Calculated properties

When AlCu in Pm-3m is calculated with DFT (LDA), the density of electronic states g(E) within roughly 0.2 eV on either side of the Fermi level is 0.344 states/eV per atom. When NaPt4Sb2 in R-3m (on the lattice of NaCu4Sb2) is calculated with DFT (r2SCAN), the density of electronic states g(E) within roughly 0.2 eV on either side of the Fermi level is 0.550 states/eV per atom. When PbGe in F-43m is calculated with DFT (PBE), the density of electronic states g(E) within roughly 0.2 eV on either side of the Fermi level is 0.199 states/eV per atom and the mean magnitude of the group velocity on the Fermi surface is 7.962 10⁵ m/s. When B2 MgAu in Pm-3m (at 5 GPa) is calculated with DFT (LDA), the density of electronic states g(E) within roughly 0.2 eV on either side of the Fermi level is 0.273 states/eV per atom and the mean magnitude of the group velocity on the Fermi surface is 13.57 10⁵ m/s. When NbSn2O6 in P-3m1 is calculated with DFT (PBE), the density of electronic states g(E) within roughly 0.2 eV on either side of the Fermi level is 0.332 states/eV per atom. When PdAu in Pm-3m (on the lattice of PdCu) is calculated with DFT (PBEsol), the density of electronic states g(E) within roughly 0.2 eV on either side of the Fermi level is 0.517 states/eV per atom. When Er (erbium) in Fm-3m is calculated with DFT (PBEsol), the density of electronic states g(E) within roughly 0.2 eV on either side of the Fermi level is 8.759 states/eV per atom, the electron spin polarization in an energy window around E_F is -87.06 % and the max. atomic spin moment m_s is 2.337 μB. In the lab, Er (hcp, P63/mmc) shows an ordered moment of 9 μB (for Er, neutron diffraction). When a 2D sheet of Cr3Se4 is calculated with DFT (LDA), the density of electronic states g(E) within roughly 0.2 eV on either side of the Fermi level is 0.479 states/eV per atom, the electron spin polarization in an energy window around E_F is 85.28 % and the max. atomic spin moment m_s is 3.825 μB. When CdSiSb2 in P3m1 is calculated with DFT (r2SCAN), the density of electronic states g(E) within roughly 0.2 eV on either side of the Fermi level is 0.394 states/eV per atom and the mean magnitude of the group velocity on the Fermi surface is 4.092 10⁵ m/s. When rocksalt vanadium nitride in Fm-3m is calculated with DFT (r2SCAN), the density of electronic states g(E) within roughly 0.2 eV on either side of the Fermi level is 0.815 states/eV per atom and the mean magnitude of the group velocity on the Fermi surface is 4.417 10⁵ m/s. When BaTiN2 in P-6m2 is calculated with DFT (LDA), the density of electronic states g(E) within roughly 0.2 eV on either side of the Fermi level is 0.784 states/eV per atom, the mean magnitude of the group velocity on the Fermi surface is 2.320 10⁵ m/s, the electron spin polarization in an energy window around E_F is 27.21 % and the max. atomic spin moment m_s is 0.450 μB. When TaSn2Se6 in P-3m1 is calculated with r²SCAN+rVV10, the density of electronic states g(E) within roughly 0.2 eV on either side of the Fermi level is 0.257 states/eV per atom. We ran DFT (r2SCAN) on rutile tungsten dioxide in P4_2/mnm and found that its density of electronic states g(E) within roughly 0.2 eV on either side of the Fermi level is 0.233 states/eV per atom. When Sr2CrHfO6 in Fm-3m is calculated with DFT (r2SCAN), the density of electronic states g(E) within roughly 0.2 eV on either side of the Fermi level is 0.399 states/eV per atom, the electron spin polarization in an energy window around E_F is 100 % and the max. atomic spin moment m_s is 2.063 μB. We ran DFT (LDA) on HfTi2CN2 in I4mm and found that its density of electronic states g(E) within roughly 0.2 eV on either side of the Fermi level is 0.331 states/eV per atom. We ran DFT (PBEsol) on Pd2AgSn2 in P3m1 and found that its density of electronic states g(E) within roughly 0.2 eV on either side of the Fermi level is 0.327 states/eV per atom. We ran DFT (PBE) on SnP3 (tin triphosphide) in R-3m (+4.5% uniaxial strain along [0001], other dimensions held) and found that its density of electronic states g(E) within roughly 0.2 eV on either side of the Fermi level is 0.236 states/eV per atom, its E_strained − E_unstrained is 5.553 meV atom⁻¹ and its longitudinal stress in uniaxial tension (+) or compression (−) is 1.623 GPa. We ran revPBE on NbAs (niobium arsenide) in P6_3/mmc and found that its density of electronic states g(E) within roughly 0.2 eV on either side of the Fermi level is 0.599 states/eV per atom. We ran DFT (PBEsol) on Fe2MnNiB4 in Pm and found that its density of electronic states g(E) within roughly 0.2 eV on either side of the Fermi level is 0.457 states/eV per atom, its electron spin polarization in an energy window around E_F is -45.94 % and its max. atomic spin moment m_s is 1.479 μB. We ran vdW-DF-cx on BaVS3 in P63/mmc (on the lattice of BaHfS3) and found that its density of electronic states g(E) within roughly 0.2 eV on either side of the Fermi level is 0.474 states/eV per atom, its electron spin polarization in an energy window around E_F is 85.76 % and its max. atomic spin moment m_s is 1.118 μB. We ran rev-vdW-DF2 on ZnCd2SnO5 in P3m1 (on the lattice of ZnGe2SnO5) and found that its density of electronic states g(E) within roughly 0.2 eV on either side of the Fermi level is 0.396 states/eV per atom. When SnGe2 in Pnnm is calculated with DFT (r2SCAN), the density of electronic states g(E) within roughly 0.2 eV on either side of the Fermi level is 0.351 states/eV per atom. When In4AsSb3 in Cmmm is calculated with DFT (PBE), the density of electronic states g(E) within roughly 0.2 eV on either side of the Fermi level is 0.540 states/eV per atom. When Zn3Sb2 (trizinc diantimonide) in Pn-3m (at 1.5 GPa) is calculated with DFT (PBEsol) (remark: doubtful), the density of electronic states g(E) within roughly 0.2 eV on either side of the Fermi level is 0.268 states/eV per atom. We ran DFT (PBEsol) on CSi7 in Amm2 (+0.5% uniaxial strain along [010]) and found that its density of electronic states g(E) within roughly 0.2 eV on either side of the Fermi level is 0.111 states/eV per atom, its E_strained − E_unstrained is 0.240 meV atom⁻¹ and its longitudinal stress in uniaxial tension (+) or compression (−) is 0.873 GPa. We ran DFT (PBEsol) on Sb3Ga2P5 in R3m and found that its density of electronic states g(E) within roughly 0.2 eV on either side of the Fermi level is 0.281 states/eV per atom. When a 2D sheet of VNbS4 (+1% biaxial strain in its plane) is calculated with optB86b-vdW, the density of electronic states g(E) within roughly 0.2 eV on either side of the Fermi level is 0.714 states/eV per atom, the electron spin polarization in an energy window around E_F is -24.37 % and the max. atomic spin moment m_s is 0.683 μB. We ran DFT (r2SCAN) on IrCoSi4 in R-3m (at 1.5 GPa) and found that its density of electronic states g(E) within roughly 0.2 eV on either side of the Fermi level is 0.296 states/eV per atom. When BiTaSe4 in P-6m2 is calculated with DFT (r2SCAN), the density of electronic states g(E) within roughly 0.2 eV on either side of the Fermi level is 0.704 states/eV per atom. When CoPdNiSi6 in Imm2 is calculated with PBEsol+SOC, the density of electronic states g(E) within roughly 0.2 eV on either side of the Fermi level is 0.168 states/eV per atom. When NaRhGe3 in I4mm is calculated with DFT (PBEsol), the density of electronic states g(E) within roughly 0.2 eV on either side of the Fermi level is 0.441 states/eV per atom, the orientationally averaged unscreened plasma frequency is 5.772 eV, the in-plane Drude plasma frequency is 6.228 eV, the unscreened plasma frequency along c is 4.731 eV, the orientation-averaged ρλ product is 11.19 10⁻¹⁶ Ω m² and the in-plane ρλ product is 9.765 10⁻¹⁶ Ω m². We ran WC on CdCu3S4 in P3m1 and found that its density of electronic states g(E) within roughly 0.2 eV on either side of the Fermi level is 0.732 states/eV per atom.